DFT results

| formula | symmetry | functional | remark | formation energy [eV per atom] | experiment |
|---|---|---|---|---|---|
| TiVC | Pmn2<sub>1</sub> | PET-OMAD-S (machine-learned potential) | - | -0.63 | - |
| NiWTe | P3m1 | HSE | doubtful: it includes the strain energy of another functional's geometry | 0.74 | - |
| α-NaAlO<sub>2</sub> | R-3m | TM | doubtful: it includes the strain energy of another functional's geometry | -2.65 | NaAlO2 (Pna21): formation enthalpy -273 kcal/mol (298 K) |
| HfSiGe<sub>2</sub>O<sub>8</sub> | Cmmm | OFR2 | doubtful: it includes the strain energy of another functional's geometry | -2.35 | - |